Formula	System	Method	Remark	Shortest bond from adsorbate O to surface Zn [Å]	Shortest bond from adsorbate C to surface O [Å]	Shortest hydrogen bond (O-H···O, from the adsorbate's H to the acceptor) [Å]	Largest change in C-O bond length on adsorption [Å]	Largest change in O-H bond length on adsorption [Å]	Largest change in C-H bond length on adsorption [Å]
HCOOH on the unhydroxylated clean wz-ZnO(101̄0) surface	molecularly adsorbed at 0.75 per nm²	r2SCAN+rVV10	at best metastable, as a reacted form is lower in r2SCAN+rVV10	1.97	1.47	2.18	0.120	0.010	0.005